DFT results

low-density amorphous InGaZnO$_4$ (5.53 g/cm³), Zn atom (bonded to 4 O; 3.25 Å from the defect) at interstitial H (charge -1; as H on metal; nearest metals Zn at 1.6 Å, In at 2.0 Å, Zn at 3.2 Å, Zn at 3.3 Å and In at 3.7 Å); DFT (r2SCAN) (remark: such values missed their lab check; a learned potential made the glass; usually not the lowest form at this charge); zinc-67 quadrupolar coupling C_Q: 22.5 MHz; quadrupolar asymmetry parameter η$_Q$: 0.76